Calculated properties

HSE06 gives a random solid solution of LuV0.25Rh0.75O3 (Pnma) a calculated band gap of 2.25 eV.

HSE06 predicts that B at a substitutional site neighboring interstitial O in germanium-I has a binding energy (positive if they attract) (B_Ge(-1) + O_i(0) → B_Ge–O_i(-1)) of 0.99 eV.

r2SCAN predicts that the (100) face of RbC2N7O6 (P-1) (outermost layer half a plane of O, subsurface O) has a tensile surface stress averaged over directions of 0.1 N/m.

r2SCAN with HSE06 band edges gives interstitial O in Tm4O4(BO3)Cl (P2_1/c) (remark: 4f levels left out) a transition level above valence band (+1/0) of 0.40 eV, a transition level below conduction band (+1/0) of 6.13 eV, a transition level above valence band (0/-1) of 2.40 eV, a transition level below conduction band (0/-1) of 4.13 eV, a transition level above valence band (-1/-2) of 2.70 eV and a transition level below conduction band (-1/-2) of 3.83 eV.

r2SCAN gives the (10-10) face of Zr5FeSb3 (P6_3/mcm) (outermost layer 2 Sb, subsurface 2 Zr) a tensile surface stress averaged over directions of 2.4 N/m.

r2SCAN with HSE06 band edges gives interstitial Ga in chalcopyrite copper gallium selenide an emission width at 300 K (electron capture at charge +2) of 0.21 eV.

HSE06 gives interstitial K in potassium metaphosphate (KPO3) (P2_1/c) (remark: further charges may be stable) a transition level above valence band (+1/0) of 6.17 eV and a transition level below conduction band (+1/0) of 0.87 eV.

PBE0 gives a Ta-for-Zr substitution neighboring interstitial O in monoclinic zirconium oxide (remark: Ta_Zr–O_i(-2) is lower with its parts further apart) a binding energy (positive if they attract) (Ta_Zr(0) + O_i(-2) → Ta_Zr–O_i(-2)) of 0.07 eV.

r2SCAN gives the (100) face of Ni3ZnB2 (C2/m) (outermost layer Ni, subsurface B) an outer atoms move out from slab middle (Ni) of -0.15 Å.

r2SCAN predicts that the (001) surface of Sr2Rh4PtB4 (Fmmm) (ending in 2 B over Sr) has a work function of 2.07 eV.

r2SCAN gives a dilute Sb dopant in diplatinum silicide (Pt2Si) (I4/mmm) (remark: it replaces Si; with a chemical potential of -1.88 eV for the replaced atom) a heat of solution from its element of 0.21 eV.

r2SCAN+rVV10 predicts that YVSe4 (P-1) has an exfoliation energy of 16.1 meV/Å², an exfoliation energy of 62 meV/atom, a layer ionisation energy of 6.36 eV and a layer electron affinity of 5.15 eV.

HSE06 predicts that the (100) face of CsBC3BrF9 (P2_13) (outermost layer F, subsurface 2 F, F and CF, from the bulk band edges) has an electron affinity of 0.78 eV.

HSE06 gives the (10-1) face of Bi3PS3 (P2_1/m) (outermost layer S, subsurface S and Bi, from the bulk band edges) an electron affinity of 4.87 eV.

r2SCAN with HSE06 band edges predicts that As vacancy in Ba3(BO3)As (P63/mmc) (remark: further charges may be stable) has a unpaired electrons (charge +2) of 1 and a unpaired electrons (charge +1) of 0.00.

r2SCAN with HSE06 band edges gives interstitial H in Cu2GaAlSe4 (I-42m) a transition level above valence band (+1/-1) of 0.77 eV and a transition level below conduction band (+1/-1) of 0.59 eV.

r2SCAN gives the (11-20) surface of Y3Pd4 (R-3) (ending in Pd over Y) a tensile surface stress averaged over directions of 1.1 N/m.

HSE06 gives a P-for-Si substitution neighboring a Sb-for-Si substitution in zinc-blende SiGe (ordered alloy phase) (remark: P_Si(+1) can rearrange into a lower defect) a binding energy (positive if they attract) (Fermi level at the valence band's top) of -0.28 eV, a binding energy (positive if they attract) (Fermi level at mid-gap) of -0.28 eV, a binding energy (positive if they attract) (Fermi level at the conduction band's bottom) of -0.13 eV and a binding energy (positive if they attract) (between neutral defects) of -0.13 eV.

r2SCAN gives a random solid solution of Zn0.75Mg0.25GeAs2 (I-42d) a formation energy of -0.26 eV per atom.

r2SCAN+U predicts that the (001) face of BaCrP2O7 (P-1) (outermost layer BaO, subsurface PO2) has a surface energy of 0.69 J/m².

r2SCAN gives the (101) face of fct CoPt (outermost layer CoPt, subsurface CoPt) a work function of 5.06 eV.

r2SCAN+rVV10 predicts that a random solid solution of Mo0.923Si0.077S2 (R3m) has a mean nearest neighbour distances (Mo–S) of 2.41 Å and a mean nearest neighbour distances (Si–S) of 2.43 Å.

HSE06 gives Al on Mg's site in BiMgVO5 (P21/c) (remark: further charges may be stable) a transition level above valence band (+1/0) of 3.20 eV and a transition level below conduction band (+1/0) of 1.20 eV.

r2SCAN with HSE06 band edges predicts that a vacancy on the N sublattice in hafnium(IV) nitride (Hf3N4) (C2/m) (Wyckoff 4i, at 0.15 0 0.34 in direct coordinates) (remark: further charges may be stable) has a transition level above valence band (+3/+2) of 1.23 eV and a transition level below conduction band (+3/+2) of 0.66 eV.